First-principles data

Q: What does r2SCAN+rVV10 give for a neutral vacant O site (next to 1 Cd, 2 Sn and 1 Zn) in Cd2O6Sn3Zn (Cm) (24-atom cell, from the pure elements)?
A: The defect formation energy is 3.63 eV.

Q: What does DFT (r2SCAN) give for neutral interstitial Zn in Au8Hf2Zn (C2/m) (33-atom cell, from the pure elements)?
A: The defect formation energy is 0.48 eV.

Q: What does DFT (PBEsol) give for a neutral vacant Cu site (next to 8 Cu and 2 Zn) in Cu11YZn (P-1) (26-atom cell, from the pure elements)?
A: The defect formation energy is 1.09 eV.

Q: What does MACE-MPA-0 (machine-learned potential) give for a neutral vacant Ga site (site 1 of 2) in AlGa3In4P8 (Cm) (32-atom cell, from the pure elements)?
A: The defect formation energy is 2.97 eV.